- a free-standing (100) film of 3 cation layers cut from monoclinic (P21/c) HfO2, bare: r2SCAN+rVV10 (remark: not checked against measurements; it may have no barrier to the lower form; only metastable) absolute in-plane polar displacement of the cations with respect to the anions at mid-film 0.020 Å, out-of-plane polar displacement of cations relative to anions at the film centre (magnitude) 0.006 Å